First-principles data

## LuS (P63/mmc, no. 194)
DFT-PBEsol results
total DOS at the Fermi energy: 0.631 states/eV per atom
mean carrier speed at the Fermi energy: 4.520 10⁵ m/s

## antimonselite (Sb2Se3)
HSE06@PBE results
calculated band gap E_g: 1.27 eV
experiment: band gap 1.2 eV (orthorhombic)

## Cs2YAgF6 (Fm-3m), (110) surface, 10.0 Å film
rev-vdW-DF2 results
remark: doubtful: it includes the strain energy of another functional's geometry
surface energy: 0.38 J m⁻²

## ZnHg2STe2 (Imm2, no. 44)
DFT (LDA) results
calculated highest occupied to lowest unoccupied eigenvalue gap: 0.030 eV